Mo2C (Pbcn), interstitial N, N takes a site of C and pushes that atom out, under 1 bar each of NH3 and H2, if no compound forms | PBEsol on rescaled r2SCAN geometries (remark: not checked against measurements; the lowest interstitial has a host atom off its site, which may take a high barrier to reach; in the undisturbed crystal it would dissolve less, bind to vacancies more strongly and perhaps move faster) | log₁₀ c<sub>eq</sub> (dissolved N atoms per host atom, T = 100 °C): -15.7 | log₁₀ c<sub>eq</sub> (dissolved N atoms per host atom, T = 400 °C): -8.2 | log₁₀ c<sub>eq</sub> (dissolved N atoms per host atom, T = 800 °C): -4.5
trimolybdenum silicide (#223), N<sub>i</sub>, N<sub>2</sub> partial pressure of 1 bar, provided no compound precipitates | r2SCAN+rVV10 on rescaled r2SCAN geometries (remark: not checked against measurements) | log₁₀ c<sub>eq</sub> (dissolved N atoms per host atom, T = 100 °C): -34.5 | log₁₀ c<sub>eq</sub> (dissolved N atoms per host atom, T = 400 °C): -20.8 | log₁₀ c<sub>eq</sub> (dissolved N atoms per host atom, T = 800 °C): -14.4
silver (#225), vacancy-trapped nitrogen, exposed to NH<sub>3</sub> and H<sub>2</sub> at 1 bar each, equilibrium vacancy population, compound formation suppressed | PBEsol on rescaled r2SCAN geometries (remark: not checked against measurements; a site further from the vacancy may bind it more) | log₁₀ c<sub>eq</sub> (dissolved N atoms per host atom, T = 100 °C): -59.9 | log₁₀ c<sub>eq</sub> (dissolved N atoms per host atom, T = 400 °C): -32.0 | log₁₀ c<sub>eq</sub> (dissolved N atoms per host atom, T = 800 °C): -18.9
tungsten carbide (#187), N<sub>i</sub>, N on the C site with the host atom pushed off it, p(NH<sub>3</sub>) = p(H<sub>2</sub>) = 1 bar, assuming no compound formation | DFT-r2SCAN (remark: not checked against measurements) | log₁₀ c<sub>eq</sub> (dissolved N atoms per host atom, T = 100 °C): -61.1 | log₁₀ c<sub>eq</sub> (dissolved N atoms per host atom, T = 400 °C): -33.5 | log₁₀ c<sub>eq</sub> (dissolved N atoms per host atom, T = 800 °C): -20.6